Relaxed structures from a DFT study of the aqueous equilibrium [Pd(C2H8N2)(H2O)2]²⁺ ⇌ [Pd(C2H8N2)(OH)(H2O)]⁺ + H⁺; ligand, in any protonation state: ethylenediamine

They can include metastable forms and fragments. Learned potentials proposed many of the starting structures.

A dissolved species (2 C, 11 H, 2 N, 2 O and 1 Pd atoms, charge +1, singlet), relaxed in B3LYP-D4 in a continuum of water:
18
pbc="F F F"
Pd 0.512 -0.559 -0.787
N -1.369 -0.558 -0.019
C -1.364 0.12 1.309
C -0.451 1.326 1.212
N 0.86 0.865 0.679
H -1.975 -0.05 -0.674
H -1.755 -1.505 0.056
H -0.979 -0.598 2.048
H -2.385 0.408 1.597
H -0.33 1.813 2.191
H -0.861 2.061 0.504
H 1.41 0.426 1.426
H 1.414 1.659 0.345
O 2.494 -0.527 -1.515
O 0.155 -1.947 -2.179
H 2.819 0.365 -1.729
H 2.562 -1.036 -2.342
H -0.758 -2.264 -2.122

A dissolved species (2 C, 11 H, 2 N, 2 O and 1 Pd atoms, charge +1, singlet), relaxed in B3LYP-D4 in a continuum of water:
18
pbc="F F F"
Pd -0.179 -0.282 -1.041
N -1.02 -0.426 0.849
C 0.034 -0.137 1.859
C 0.89 0.995 1.325
N 1.344 0.62 -0.044
H -1.45 -1.339 1.026
H -1.775 0.265 0.92
H -0.41 0.124 2.831
H 0.639 -1.047 1.984
H 0.299 1.919 1.239
H 1.755 1.19 1.976
H 1.702 1.438 -0.547
H 2.121 -0.048 0.01
O 0.642 -0.11 -2.854
O -1.763 -1.295 -2.001
H 1.517 0.302 -2.798
H -2.647 -0.966 -1.765
H -1.697 -1.201 -2.968

A dissolved species with 12 outer waters (2 C, 35 H, 2 N, 14 O and 1 Pd atoms, charge +1, singlet), relaxed in B3LYP-D4 in a continuum of water:
54
pbc="F F F"
Pd -0.85 -0.27 0.248
N -2.697 -0.538 1.042
C -2.576 -1.197 2.371
C -1.385 -0.58 3.078
N -0.22 -0.643 2.16
H -3.11 0.409 1.138
H -3.313 -1.072 0.423
H -2.412 -2.271 2.206
H -3.504 -1.068 2.949
H -1.167 -1.101 4.023
H -1.583 0.478 3.305
H 0.193 -1.589 2.171
H 0.511 0.026 2.456
O 1.118 -0.006 -0.441
O -1.573 0.127 -1.618
H 1.452 0.902 -0.168
H 1.104 -0.002 -1.442
H -2.328 -0.446 -1.817
O 0.619 0.09 -3.034
H 0.76 -0.716 -3.584
H -0.313 0.043 -2.664
O 1.1 2.67 -3.765
H 2.053 2.778 -3.907
H 0.975 1.707 -3.57
O -3.569 2.247 1.159
H -4.516 2.428 1.065
H -3.177 2.462 0.277
O -2.302 2.625 -1.254
H -2.074 1.663 -1.462
H -2.855 2.932 -1.988
O 0.926 -3.446 1.879
H 0.274 -3.614 1.164
H 1.669 -2.988 1.428
O -1.012 -3.705 -0.166
H -1.142 -2.753 -0.325
H -0.637 -4.037 -0.996
O 3.811 -0.457 2.836
H 4.688 -0.095 2.638
H 3.554 -0.966 2.03
O 0.227 3.758 -1.366
H 0.554 3.431 -2.239
H -0.689 3.397 -1.3
O 2.852 -1.832 0.654
H 2.263 -1.192 0.185
H 3.476 -2.157 -0.013
O 1.092 -2.15 -4.598
H 1.548 -2.853 -4.107
H 0.278 -2.569 -4.919
O 1.853 2.426 0.277
H 2.753 2.679 0.021
H 1.242 2.977 -0.294
O 1.753 1.408 2.912
H 1.774 1.849 2.038
H 2.533 0.805 2.907
